One impact of a neutral 5 eV Cl atom on clean W(110) surface (at normal incidence, aiming point 0.1 Å from the highest W atom, line of incidence 0.10 Å from surface W and 1.48 Å from W at a depth of 2.1 Å, substrate at 0 K, depths relative to the highest substrate atom, positive into the substrate) was studied in r2SCAN molecular dynamics (remark: one trajectory, not a mean), where its potential energy change at 62.2 fs equals -1.11 eV and its potential energy change at 106.9 fs equals 1.77 eV.
One impact of a neutral 12 eV He atom on bare Si(100)-p(2×2) surface with asymmetric dimers (incident along the normal, aimed at a point 0.1 Å from the middle of the widest gap between the top atoms, on a line that passes 2.00 Å from Si 1.4 Å below the top and 0.10 Å from Si 2.7 Å below the top, slab at 0 K, depths below the host's highest atom, negative above it) was studied in r2SCAN molecular dynamics (remark: one trajectory, not a mean), where its potential energy change at 19.4 fs equals 2.95 eV, its potential energy change at 23 fs equals 1.88 eV, its potential energy change at 26.4 fs equals 2.16 eV, its potential energy change at 29.8 fs equals 2.51 eV, its potential energy change at 33.2 fs equals 2.66 eV and its potential energy change at 36.5 fs equals 2.68 eV.